Calculated properties

When Ni5Te [P-62m] is calculated with r²SCAN, the 3d orbital population per Ni atom (occupied states) is 8.9, the Ni 3d-band center vs. EF (occupied states) is -1.93 eV, the 5s orbital population per Te atom (occupied states) is 1.7, the Te 5s-band center vs. EF (occupied states) is -13.80 eV, the 5p orbital population per Te atom (occupied states) is 4.1 and the Te 5p-band center vs. EF (occupied states) is -6.48 eV.
When CsScP2Se7 [C2] is calculated with r2SCAN+rVV10, the 5p orbital population per Cs atom (occupied states) is 6.0, the centroid of the occupied Cs 5p PDOS (E_VBM = 0) is -7.63 eV, the 3d orbital population per Sc atom (occupied states) is 1.6, the centroid of the occupied Sc 3d PDOS (E_VBM = 0) is -1.89 eV, the 3p orbital population per P atom (occupied states) is 2.9 and the 4p orbital population per Se atom (occupied states) is 4.5.
When La3Cu3Al [Cmcm] is calculated with r²SCAN, the L* value is 84, the a* is -4, the CIE 1976 b* coordinate is 7 and the C* (CIELAB color) is 8.
When Ta2Se [P4/nmm] is calculated with r2SCAN+rVV10, the real part ε1 of the complex permittivity for 633 nm light is -2.2 and the imaginary relative permittivity (2nk) at 633 nm is 16.
When Ni3Cu [C2/m] is calculated with r²SCAN, the plasma frequency is 6.38 eV, the r.m.s. Fermi speed is 4.40 ×10⁵ m/s, the figure of merit ρ0λ is 6.88 ×10⁻¹⁶ Ω m², the plasma frequency along the direction where it is lowest is 5.89 eV, the maximum Drude plasma frequency is 6.81 eV and the electrical resistivity times electron mean free path (ρ·λ) for transport along the best axis is 5.63 ×10⁻¹⁶ Ω m².
When NdRh3B2 [P6/mmm] is calculated with r²SCAN, the unscreened intraband plasma energy is 4.93 eV, the minimum Drude plasma frequency over polarization directions is 3.19 eV, the lowest plasmon excitation energy is 12.69 eV, the LSPR quality factor −ε′/ε″ (λ = 633 nm) is 0.21, the fraction of incident sunlight absorbed by an opaque specimen is 41 % and the visible light transmittance of a 10 nm film is 30 %.
We ran r2SCAN+rVV10 shifted to the HSE06 gap on SnSO4 [P-1] and found that its long-wavelength limit of the optical refractive index n∞ is 1.85, its ion-clamped dielectric constant is 3.44, its optical constant n at 589 nm is 1.89, its birefringence in the long-wavelength limit is 0.053, its birefringence at 589 nm is 0.061 and its Abbe value is 32.
We ran r²SCAN on VW2Mo2 [C2/m] and found that its g(EF) is 0.43 per eV per atom.
We ran r2SCAN+rVV10 on SrIn8Bi6 [R-3] and found that its ΔEf is -0.1 eV atom⁻¹.
We ran r²SCAN on Li2Zr2Ni2GaAl [P-4m2] and found that its electric field gradient Vzz at Al is -0.102 ×10²¹ V/m², its EFG asymmetry (Al) is 0.00, its unsigned quadrupole coupling constant (QCC) of Al is 0.363 MHz and its highest zero-field quadrupole resonance frequency of the Al nuclei is 0.109 MHz.
When Sc2TiCo5Si2 [P4/mbm] is calculated with r²SCAN, the net magnetization is 0.3 Bohr magnetons per atom.
When Ag3Cl3F [Cmcm] is calculated with r2SCAN+rVV10, the nearest-neighbour Ag–F distance is 2.17 angstrom and the nearest-neighbour Ag–Cl distance is 2.57 angstrom.
We ran r²SCAN on ordered Ba0.75Sr0.2Ca0.05 [P4/mmm] and found that its average QTAIM charge of Ba is 0.20 e, its average QTAIM charge of Sr is -0.48 e and its average QTAIM charge of Ca is -1.08 e.
When Sr6AsP2Cl3 [C2/m] is calculated with r2SCAN+rVV10, the me* (7° from c*) is 0.45 m_e and the electron effective mass perpendicular to that direction is 0.47 m_e.
We ran r2SCAN+U+rVV10 on CsTlNiBr4 [P21/m] and found that its separation of the two highest valence bands in the VBM spin channel is 0.15 eV.
We ran r2SCAN+rVV10 on BaLaAlSe4 [P21/m] and found that its 4p orbital population per Se atom (occupied states) is 4.9 and its centroid of the occupied Se 4p PDOS (E_VBM = 0) is -2.10 eV.
We ran r²SCAN on ScPd4In3 [I4/mmm] (remark: metallic, and in good metals electrons carry most of the heat) and found that its K/G is 3.21, its P-wave velocity VP is 4.40 km/s, its transverse wave speed cT is 2.06 km/s, its average sound velocity is 2.32 km/s, its Debye characteristic temperature is 267 K and its minimum lattice thermal conductivity is 0.71 W/mK.
When Mo2Si [I4/mcm] is calculated with r²SCAN, the L* value is 80, the a* is -1, the CIE 1976 b* coordinate is 7 and the C* (CIELAB color) is 7.
When Rb2LiUTe4 [P2/m] is calculated with r2SCAN+rVV10, the convex hull distance ΔE_hull is 90 meV per atom, the cohesion energy is 3.48 eV atom⁻¹, the ρ_calc is 5.34 g/cm3 and the energy of formation including the spin-orbit interaction is -1.082 eV atom⁻¹.
We ran r²SCAN on Ca4AuSnN2 [Amm2] (remark: metallic, and in good metals electrons carry most of the heat) and found that its K/G is 1.80, its P-wave velocity VP is 4.41 km/s, its transverse wave speed cT is 2.49 km/s, its average sound velocity is 2.77 km/s, its Debye characteristic temperature is 299 K and its minimum lattice thermal conductivity is 0.69 W/mK.
When Pt3Ga2Sb [Cmcm] is calculated with r²SCAN, the 5d orbital population per Pt atom (occupied states) is 9.0, the Pt 5d-band center vs. EF (occupied states) is -3.85 eV, the 4s orbital population per Ga atom (occupied states) is 1.3, the Ga 4s-band center vs. EF (occupied states) is -6.86 eV, the 4p orbital population per Ga atom (occupied states) is 2.0 and the Ga 4p-band center vs. EF (occupied states) is -4.04 eV.
When LaCoC2 [Cc] is calculated with r²SCAN, the 2p orbital population per C atom (occupied states) is 3.2 and the C 2p-band center vs. EF (occupied states) is -4.97 eV.
We ran r²SCAN on CuInSeS [R3m] and found that its 3d orbital population per Cu atom (occupied states) is 9.7, its Cu 3d-band center vs. EF (occupied states) is -2.27 eV, its 5s orbital population per In atom (occupied states) is 1.1, its In 5s-band center vs. EF (occupied states) is -7.29 eV, its 5p orbital population per In atom (occupied states) is 1.5 and its 4p orbital population per Se atom (occupied states) is 4.8.
When Co8NiSi4B2 [I-42m] is calculated with r²SCAN, the μ_0M_s is 0.53 T and the Fermi-level spin polarization is 19 %.